Calculated properties

| Crystal | Symmetry | Functional | Remark | Net magnetic moment [μB per atom] |
|---|---|---|---|---|
| CrOs₂Be | Fm-3m, cubic | DFT (r2SCAN) | the magnetic order is undecided | 0.1 |
| LiBaPdAl | P4/nmm | DFT-PBE | - | 0.0 |
| Sr₂ZnSi | R3m, rhombohedral | DFT (r2SCAN) | - | 0.0 |
| CaCeF₆ | Fm-3m, cubic | DFT (r2SCAN) | - | 0.0 |
| CsRbTe | F-43m | r2SCAN+rVV10 | - | 0.0 |
| Cs₃SbS₂F₄ | P1, triclinic | r2SCAN+rVV10 | - | 0.0 |
| LaNiGa | P21/c | DFT (r2SCAN) | - | 0.0 |
| BaErCuSe3 | Cmcm | HSEsol | 4f moments left out | 0.0 |
| LiMnTe2 | I-42d | DFT-PBE | - | 1.0 |
| K3Pd4F13 | I4/mmm | DFT (r2SCAN) | - | 0.0 |
| BaMg₄PbSb₂ | P4/mmm, tetragonal | HSEsol | - | 0.0 |
| TaNb₃Re₃Os₂ | I4mm, tetragonal | DFT (r2SCAN) | - | 0.0 |
| Cu5Fe3Se6Cl2 | I-43m | DFT (r2SCAN) | - | 0.0 |
| SrMo2Ge2 | I4/mmm | DFT (r2SCAN) | - | 0.0 |
| Nd2GaGe2 | Cmcm | DFT (r2SCAN) | 4f moments left out | 0.0 |
| CaCe(AsO₄)₂ | I-4m2, tetragonal | DFT (r2SCAN) | - | 0.0 |
| MgCdCr4O8 | F-43m | r2SCAN+U | - | 0.0 |
| Ba2FeSbO6 | Fm-3m | DFT (r2SCAN) | - | 0.0 |
| Co₅Ni₃B₇ | Imm2, orthorhombic | DFT (r2SCAN) | - | 0.0 |
| K4AgI3 | Pm-3m | r2SCAN+rVV10 | - | 0.0 |
| ordered Mg₀.₂₅Zn₀.₇₅Te | P-4m2, tetragonal | DFT (r2SCAN) | - | 0.0 |
| RbCo2O6 | Fd-3m | DFT (r2SCAN) | - | 0.6 |
| Sc6ReO12 | R-3 | DFT (r2SCAN) | - | 0.0 |
| K3Na(NO3)4 | R3 | r2SCANh | - | 0.0 |